First-principles data

| formula | symmetry | case | method | remark | result |
|---|---|---|---|---|---|
| Ir | Fm-3m, #225 | isolated 0.68 nm thick (110) slab, 5-atomic-layer slab, ordered H adsorption on the top side at a coverage of 9.5 × 10¹⁴ atoms/cm², conduction along [001] at 300 K | r²SCAN | not checked against measurements; magnetic here, unlike the bulk, perhaps spuriously; functionals differ widely on its moments | ballistic conductance per width (Fermi level shifted by -0.2 eV) 8.60 G₀/nm; ballistic conductance per width (Fermi level shifted by -0.1 eV) 8.83 G₀/nm; ballistic conductance per width (Fermi level shifted by +0.1 eV) 9.74 G₀/nm; ballistic conductance per width (Fermi level shifted by +0.2 eV) 10.3 G₀/nm |
| the reaction MoO(NH2)* → MoO* + NH2* on Mo/N-terminated β-Mo2N(001) | - | - | harmonic transition-state theory on r²SCAN+rVV10//rev-vdW-DF2 | the same calculation in rev-vdW-DF2 missed its lab check on barriers | log10 of the forward rate constant in s⁻¹ (200 °C) -1.9; log10 of the forward rate constant in s⁻¹ (300 °C) 0.7; log10 of the forward rate constant in s⁻¹ (400 °C) 2.5; log10 of the backward rate constant in s⁻¹ (300 °C, per site at unit coverages) 11.8 |
| amorphous phase of InGaZnO4 (270 K/ps quench) | - | O atom (bonded to 1 In and 2 Ga; 2.84 Å from the defect) at interstitial H (charge +1; as a hydroxyl; nearest metals Ga at 2.5 Å, Zn at 2.5 Å, Ga at 2.7 Å, Ga at 3.4 Å and In at 3.4 Å) | LAK on r²SCAN geometries | such values missed their lab check; a learned potential made the glass | quadrupole coupling C_Q of ¹⁷O 4.73 MHz |
| rock salt AlN with Zn on 12.5% of the cation sites and compensating vacancies on 4.17% of the N sites | - | stress-free, one quasi-random Al42Zn6N46 cell | GGA-PBEsol | not checked against measurements | lattice constant a 4.085 Å |